When HfCuGe (P6₃/mmc) is calculated with mBEEF, the mean atomic volume is 15.4 A^3/atom.

When ordered Rb₀.₅Cs₀.₂₅K₀.₂₅AgTe (C2/m) is calculated with PET-OMAD-S (machine-learned potential), the mean atomic volume is 33.7 A^3/atom.

When cubic SrFeO₃ (+3% biaxial strain in the (110) plane) is calculated with SevenNet-0 (machine-learned potential), the mean atomic volume is 12.4 A^3/atom.

We ran HSE06 on ordered Al₀.₂₅In₀.₇₅ (P6₃/mmc) and found that its mean atomic volume is 24.5 A^3/atom.